Nb₃VCN₂ (Immm, orthorhombic) was studied in HSE06, where its density of states within about 0.2 eV of the Fermi energy equals 0.402 states/eV per atom. Within HSE06, InBN₂ (P-4m2, tetragonal) (4.5 GPa) is found to have a calculated direct gap Eg,dir of 2.066 eV. Within MACE-MPA-0 (machine-learned potential), In₂Ga₂BSb₅ (I-4m2, tetragonal) is found to have a modulus of rigidity (Hill average) of 20.37 GPa, a polycrystalline Young's modulus (Hill) of 53.73 GPa, an elastic stiffness coefficient c11 of 77.95 GPa, an elastic stiffness coefficient c12 of 20.44 GPa, an elastic stiffness coefficient c13 of 43.69 GPa and an elastic stiffness coefficient c33 of 80.31 GPa. Within GFN1-xTB (tight binding), tetradymite-type Bi2Te2Se (R-3m) is found to have a cell volume per atom of 28 Å³ per atom. Within PBEsol, HfIn2Ga (I-4m2) is found to have a density of states within about 0.2 eV of the Fermi energy of 0.327 states/eV per atom, a Fermi-surface average of vF of 6.953 10⁵ m/s, a modulus of rigidity (Hill average) of 49.11 GPa, a polycrystalline Young's modulus (Hill) of 125.4 GPa, an elastic stiffness coefficient c11 of 138.1 GPa and an elastic stiffness coefficient c12 of 93.58 GPa. Within Stillinger-Weber (force field), ordered Hg₀.₂₅Zn₀.₅Cd₀.₂₅S₀.₂₅Se₀.₇₅ (Cm, monoclinic) is found to have a modulus of rigidity (Hill average) of 28.47 GPa, a polycrystalline Young's modulus (Hill) of 74.32 GPa, a max. Γ phonon freq. (computed cell) of 421.1 cm-1, a mixing energy relative to HgZn₃SSe₃ and HgCd₃SSe₃ in the Cm structure of 7.990 meV/atom, a Poisson's ratio (Voigt–Reuss–Hill average) of 0.305 and an aggregate compressional wave velocity VP of 4.100 km s⁻¹. Within LDA, Ga₄BP₄Sb (R3m, rhombohedral) (6 GPa) is found to have a density of states within about 0.2 eV of the Fermi energy of 0.110 states/eV per atom. TaWSi₂As₂ (P4mm, tetragonal) was studied in PBEsol, where its density of states within about 0.2 eV of the Fermi energy equals 0.300 states/eV per atom, its modulus of rigidity (Hill average) equals 115.4 GPa, its polycrystalline Young's modulus (Hill) equals 286.2 GPa, its elastic stiffness coefficient c11 equals 289.3 GPa, its elastic stiffness coefficient c12 equals 141.7 GPa and its elastic stiffness coefficient c13 equals 106.7 GPa. Nb₂Ag (C2/m, monoclinic) was studied in HSE06, where its density of states within about 0.4 eV of the Fermi energy equals 0.508 states/eV per atom and its max. Γ phonon freq. (computed cell) equals 253.5 cm-1. Cu₂Ag₂In (Cm, monoclinic) was studied in LDA (remark: doubtful: it includes the strain energy of another functional's geometry), where its formation energy from the elements equals 0.0 eV/atom. Within PBEsol, TiNi₅ (Cmmm, orthorhombic) (uniaxial strain ε = -2% along [001]) (remark: without LO-TO splitting) is found to have a maximum zone-center phonon frequency (no LO-TO splitting) of 288 cm-1. Ti₄IrAu (P4/mmm, tetragonal) was studied in TM, where its cell volume per atom equals 16 Å³ per atom. Within PET-OMat-S (machine-learned potential), Pt₂CdGa (P4/mmm, tetragonal) is found to have a cell volume per atom of 16 Å³ per atom. Al₃PAsSb (P3m1, trigonal) was studied in PET-OMAD-S (machine-learned potential) (remark: without LO-TO splitting), where its maximum zone-center phonon frequency (no LO-TO splitting) equals 415 cm-1. CaAuLi (Imm2, orthorhombic) (1.5 GPa) was studied in r2SCAN, where its cell volume per atom equals 21 Å³ per atom. zinc-blende AlP (F-43m) (-2.4% biaxial strain in the (111) plane) was studied in LDA, where its cell volume per atom equals 19 Å³ per atom. LiSr₂CuO₄ (P4/mmm, tetragonal) was studied in PBEsol, where its elastic stiffness coefficient c33 equals 184.8 GPa, its elastic stiffness coefficient c44 equals 49.52 GPa, its Poisson's ratio (Voigt–Reuss–Hill average) equals 0.265, its aggregate compressional wave velocity VP equals 5.950 km s⁻¹, its polycrystalline shear wave velocity equals 3.364 km s⁻¹ and its Debye temperature (elastic) equals 475.3 K. Within PBEsol, Sr₂SH₂ (I4/mmm, tetragonal) is found to have a lowest zone-centre optic mode frequency (negative when imaginary) of 95.59 cm-1, an average ε∞ of 4.859, a long-wavelength index of refraction (isotropic average) of 2.204 and a birefringence (ne − no) of 0.033. CaBi₂S₄ (R-3m, rhombohedral) was studied in rev-vdW-DF2, where its cell volume per atom equals 25 Å³ per atom. CaRu₂Ga₃ (P6/mmm, hexagonal) was studied in MS2, where its calculated Eg equals 0.0 eV. Within PBEsol, PdAl₂ (Fm-3m, cubic) (under +2.25% shear between [110] and [001]) is found to have a lowest zone-centre optic mode frequency (negative when imaginary) of 239.0 cm-1. Within PBEsol, Ca₃GeN₃ (R-3, rhombohedral) is found to have an elastic stiffness coefficient c13 of 46.44 GPa, an elastic stiffness coefficient c33 of 133.7 GPa, an elastic stiffness coefficient c44 of 54.20 GPa, a Poisson's ratio (Voigt–Reuss–Hill average) of 0.224, an aggregate compressional wave velocity VP of 6.591 km s⁻¹ and a polycrystalline shear wave velocity of 3.930 km s⁻¹. CsCdBi (P4/nmm) was studied in LDA, where its density of states within about 0.2 eV of the Fermi energy equals 0.120 states/eV per atom. NbAgCo₃Ni (R3m, rhombohedral) ((0001) plane strained biaxially by +0.75%) was studied in r2SCAN, where its total magnetic moment per atom equals 0.7 Bohr magnetons per atom.